Simulation summary

Within MACE-MPA-0 (machine-learned potential), orthorhombic Ag5CuIn2 (space group Pmm2, orthorhombic) (remark: without LO-TO splitting) is found to have a top zone-centre optical mode of 151 cm^-1.
rhombohedral ordered KCl0.5Br0.5 (space group R-3m, rhombohedral) was studied in BLYP (remark: without LO-TO splitting), where its top zone-centre optical mode equals 136 cm^-1.
rhombohedral Hf3Si3N8 (space group R3, rhombohedral) was studied in PET-OMat-S+D3(BJ) (machine-learned potential) (remark: without LO-TO splitting), where its top zone-centre optical mode equals 913 cm^-1.
Within MACE-MPA-0 (machine-learned potential), monoclinic Hf4AuAgAl6 (space group C2/m, monoclinic) (remark: without LO-TO splitting) is found to have a top zone-centre optical mode of 408 cm^-1.